Computed values

## K2Ag4S3 in C2/m
r²SCAN results
elastic tensor component C$_{11}$: 50.6 GPa
elastic tensor component C$_{12}$: 28.4 GPa
elastic tensor component C$_{13}$: 26.6 GPa
elastic tensor component C$_{22}$: 75.1 GPa
elastic tensor component C$_{23}$: 24.2 GPa
elastic tensor component C$_{33}$: 61.7 GPa